Simulation summary

## dried a-SiO2 with strained, exposed Si atoms and 1.4 free OH groups per nm², N atom (bonded to 2 C and Si, and to Si of the surface) of intact adsorbed SiMe3(NEt2), coverage = 0.69/nm2
PBEsol ΔSCF on r²SCAN+rVV10 geometries results
remark: not checked against measurements; one small patch, and a learned potential made the glass; the surface is metastable, as it has a lower form
core-level N 1s binding-energy shift (relative to N bonded to 2 C and Si in gaseous SiMe3(NEt2)): 2.38 eV